According to PBEsol, a (001) film of MnSi2 (about 15 Å thick) has a DOS within ~0.2 eV of EF of 0.519 states/eV per atom, a spin polarization near EF of 20.56 % and a largest local magnetic moment (spin contribution) of 0.912 Bohr magnetons.